Q: What does TM give for BeZn2HgTe4 (P-42m, tetragonal) (remark: doubtful)?
A: The electron effective mass is 0.16 m0.

Q: What does DFT-HSE06 give for RbInAsH (P3m1, trigonal)?
A: The electron effective mass is 0.11 m0.

Task: estimate the AM05 result for ZnAl4As4S (R3m, rhombohedral) (remark: doubtful).
Answer: electron effective mass 0.16 m0

Task: estimate the SCAN+rVV10 result for KCdSbBr6 (P312, trigonal).
Answer: electron effective mass 1.02 m0

Task: estimate the DFT (LDA) result for MgCd6Se6Te (R3m, rhombohedral).
Answer: electron effective mass 0.05 m0

Q: What does DFT (LDA) give for Zn6SSe2Te3 (Pm, monoclinic)?
A: The electron effective mass is 0.10 m0.

Q: What does EV93 give for B2NP (I-42d) (remark: doubtful)?
A: The electron effective mass is 0.37 m0.

Task: estimate the DFT-r2SCAN result for Na4Ag2BrCl5 (Cmmm, orthorhombic).
Answer: electron effective mass 0.37 m0

Task: estimate the HISS result for K3Ta2BiO9 (P-3m1).
Answer: electron effective mass 0.49 m0

Task: estimate the TASK result for scandium tantalate (I-4m2, tetragonal) (remark: doubtful).
Answer: electron effective mass 0.55 m0

Task: estimate the DFT-HSE06 result for KLi2As (R3m, rhombohedral).
Answer: electron effective mass 0.22 m0

Q: What does DFT (LDA) give for Ba2SrW2O9 (R-3m, rhombohedral)?
A: The electron effective mass is 0.87 m0.

Task: estimate the HLE17 result for Pb3CdSTe3 (R3m) (remark: doubtful).
Answer: electron effective mass 0.26 m0

Q: What does DFT-PBEsol give for KLi4NBr2 (R-3m, rhombohedral)?
A: The electron effective mass is 0.35 m0.

Task: estimate the r2SCAN+D3(BJ) result for ZrTi2Se3H3I3 (Cm, monoclinic) (remark: doubtful).
Answer: electron effective mass 1.05 m0

Task: estimate the DFT (LDA) result for Ca2AgInTe4 (I-42m).
Answer: electron effective mass 0.17 m0

Q: What does LAK give for Al6P5As (Pmm2, orthorhombic)?
A: The electron effective mass is 0.34 m0.

Q: What does r2SCAN+SOC give for InGa5P3As3 (P3m1)?
A: The electron effective mass is 0.09 m0.

Q: What does DFT-r2SCAN give for NaLi3Cl2I2 (C2, monoclinic)?
A: The electron effective mass is 0.41 m0.

Q: What does PBEsol+D3(BJ) give for Al3P2As (P3m1)?
A: The electron effective mass is 0.31 m0.

Task: estimate the DFT-PBEsol result for Li2Ga2SSe3 (C2).
Answer: electron effective mass 0.25 m0

Task: estimate the r2SCAN+D3(BJ) result for HfAs2O6F2 (P-3m1, trigonal).
Answer: electron effective mass 0.53 m0

Q: What does r2SCAN+rVV10 give for Al2B4AsP5 (Cm, monoclinic) (remark: doubtful)?
A: The electron effective mass is 0.38 m0.

Q: What does DFT-r2SCAN give for MgCdZn3Se5 (R3m)?
A: The electron effective mass is 0.14 m0.